We ran r2SCAN on MgHg₄Zn₂Te₇ in Imm2 and found that its CBM effective mass is 0.04 m_0. When ordered RuSi₀.₇₅Ge₀.₂₅ in R3 is calculated with r2SCAN (remark: doubtful: the gap is so narrow that the bands may be inverted), the CBM effective mass is 1.15 m_0. We ran r²SCAN-L on AlSiO₃ in P3̄1m (+0.5% biaxial strain in the (0001) plane) (remark: doubtful) and found that its CBM effective mass is 1.23 m_0. We ran LAK on rhombohedral LaAlO3 in R-3c and found that its CBM effective mass is 0.71 m_0. We ran PBEsol on ordered Cd₂Ge₀.₅Si₀.₅O₄ in P2/m (on the lattice of Cd4SnSiO8) and found that its CBM effective mass is 0.14 m_0. When sodium metaniobate in P4mm (+5.4% shear strain between [001] and [110]) is calculated with GLLB-SC, the CBM effective mass is 0.63 m_0. We ran r2SCAN on KScC₂O₆ in R3̄ (on the lattice of KTlC2O6) and found that its CBM effective mass is 1.43 m_0. We ran PBEsol on Mg₃MnO₄ in Cmmm and found that its CBM effective mass is 0.33 m_0. We ran MS2 on Na₂ZnSiSe₄ in I4̄ (at 2 GPa) and found that its CBM effective mass is 0.24 m_0. We ran rev-vdW-DF2 on W₃Se₂Te₄ in P3m1 (+1.6% uniaxial strain along [1-100]) and found that its CBM effective mass is 0.45 m_0. When Ca₂LuSbO₆ in C2/m is calculated with mBJ, the CBM effective mass is 0.64 m_0. We ran PBEsol on scheelite-type YVO4 in I41/a (-3% uniaxial strain along [001]) (remark: doubtful) and found that its CBM effective mass is 3.06 m_0.